Computed values

Q: What does a mean-field microkinetic model on r²SCAN+rVV10//rev-vdW-DF2 (worse than guessing on published processes) give for the AB-type thermal ALD process for Ir on Ir(111) (A = [Ir(chd)(EtCp)], B = H2O2) (doses: 10 Pa for 2 s then 100 Pa for 10 s, with 5 s purges, chd: 1,3-cyclohexadiene) (remark: this model missed its lab check; the model has no sink for the precursor's carbon, so any that stays limits growth; no growth of Ir, with solid IrO2 favoured; that may be false, as this functional puts deposition too far uphill)?
A: The net Ir gain per ALD cycle at a substrate temperature of 200 °C is 0.00 atoms/nm².